Calculated properties

formula; theory; remark; log10 of the forward rate constant in s⁻¹ (200 °C); log10 of the forward rate constant in s⁻¹ (300 °C); log10 of the forward rate constant in s⁻¹ (400 °C); log10 of the backward rate constant in s⁻¹ (300 °C, per site at unit coverages)
SiCl3* → SiCl2* + Cl* on Rh(100); harmonic transition-state theory on optB88-vdW//rev-vdW-DF2; the same calculation in rev-vdW-DF2 missed its lab check on barriers; 11.8; 11.9; 11.9; 4.3